Calculated properties

Q: What does SevenNet-l3i5 (machine-learned potential) give for Nb5TaIr2 in P-4m2?
A: The second-order elastic constant C44 is 38.40 GPa, the ν (Hill average) is 0.411, the longitudinal wave speed cL in a polycrystal is 4.848 km/s, the transverse sound velocity vt of the polycrystalline aggregate is 1.886 km/s and the Debye characteristic temperature from elastic data is 245.6 K.

Task: estimate the hybrid DFT (HSE06) result for Co4As3PSeS3 in R3.
Answer: calculated band gap 1.76 eV

Q: What does DFT (r2SCAN) give for ZnIn2SSe3 in P1, no. 1?
A: The hole effective mass mh* harmonically averaged over directions is 0.352 m₀.

Task: estimate the hybrid DFT (HSE06) result for Na2In2OSe3 in C2, no. 5.
Answer: average electron effective mass 0.24 m₀

Q: What does HSEsol give for Mg3TiPd4 in P4/mmm?
A: The mean atomic volume is 15.6 Å³ per atom.

Task: estimate the DFT-PBEsol result for Be2SSe in I-42d.
Answer: ε(0) 7.6

Q: What does DFT-PBEsol give for YScIn2N4 in Pmm2, no. 25?
A: The E_f is -0.90 eV atom⁻¹.

Task: estimate the r2SCAN+D4 result for Na2CdI4 in Cmmm, no. 65 (remark: without LO-TO splitting).
Answer: top zone-centre optical mode 173 cm^-1

Task: estimate the MACE-MPA-0 (machine-learned potential) result for SrCaCdAsSb in Cmc2_1, no. 36 (uniaxial strain ε = -2% along [100]).
Answer: min. optical phonon freq. at Γ (imag. as negative) 43.94 cm^-1

Task: estimate the DFT-PBEsol result for Ag2InGaSe4 in I-4, no. 82.
Answer: min. optical phonon freq. at Γ (imag. as negative) 25.20 cm^-1, orientation-averaged phonon thermal conductivity at 300 K 1.196 W/m·K, in-plane (⊥ c) lattice thermal conductivity at 300 K 1.239 W/m·K, c-axis κ_lat at 300 K 1.110 W/m·K and direction-averaged lattice contribution to the thermal conductivity at 300 K with every element isotopically pure 1.199 W/m·K

Task: estimate the DFT-PBEsol result for Ru2GaP in P4/mmm, no. 123.
Answer: min. optical phonon freq. at Γ (imag. as negative) 114.1 cm^-1, phonon-limited basal-plane resistivity at 300 K 5.559 micro-ohm cm, ρc (phonon-limited, 300 K) 8.559 micro-ohm cm, λep 0.238 and electron mean free path at 300 K 21.29 nm

Task: estimate the hybrid DFT (HSE06) result for zinc-blende AlAs in F-43m (+3% shear strain between [001] and [110]).
Answer: calculated lowest direct band-gap energy E_dir 2.722 eV
In the lab, unstrained AlAs (zincblende, F-43m) shows a smallest direct gap of 3.14 eV (300 K, transmission).

Q: What does LAK give for Ti4CoCu3 in P4mm, no. 99 (remark: doubtful: it includes the strain energy of another functional's geometry)?
A: The E_f is -0.01 eV atom⁻¹.

Q: What does DFT-PBEsol give for Hg7S2Se2Te3 in R3m, no. 160?
A: The E_f is -0.15 eV atom⁻¹.

Task: estimate the DFT-PBEsol result for Lu2CS in P6_3/mmc, no. 194.
Answer: density 9.653 g/cm^3, average nearest-neighbor distance 2.500 Å, lattice parameter a 3.558 Å, cell length c 12.37 Å and average distance from the Lu site to its 3 nearest neighbors 2.421 Å

Q: What does HISS give for Ta3Mo3Al2C4 in P-3m1, no. 164?
A: The calculated band gap is 0.00 eV.